DFT results

## 3R-MoS2 (R3m), interstitial P
DD-RSH-CAM results
nearest-neighbour P–S distance, charge state 0: 1.91 Å
nearest-neighbour P–S distance, charge state -1: 1.88 Å